Calculated properties

Compound  Case  Functional  Remark  Vertical trap level ET − EV(a-In3GaZn2O8) for charge +2 → +3 [eV]  Relaxation energy after the vertical transition from charge +2 to +3 [eV]  ΔQ (+3/+2) [amu^½ Å]
N_O defect near the interface between amorphous Al2O3 and the amorphous In3GaZn2O8 beneath it  at a depth of 6.9 Å in amorphous In3GaZn2O8 from interface 1, with 1 Ga, 1 In and 2 Zn nearest neighbors  DFT-HSE06  one site in one model; a metastable level; the glass itself may hold the carrier; includes a wider rearrangement of the stack; not converged with the cell's size; this method missed its lab check; includes rebonding  0.30  1.55  9.7